DFT results

crystal & symmetry & method & remark & calculated E$_{gap}$ [eV] \\
\hline
CuMg$_2$AlTe$_4$ & I$\bar{4}$2m & HSE06 & - & 2.54 \\
ordered Sn$_{0.5}$Ge$_{0.25}$Si$_{0.25}$ & I$\bar{4}$2d & HSE06 & - & 0.59 \\
HoSBr & Pmmn & HSE06 & 4f levels left out & 3.77 \\
RuRh$_{8}$Ga$_{7}$F$_{48}$ & R$\bar{3}$ & r²SCAN0 & - & 4.10 \\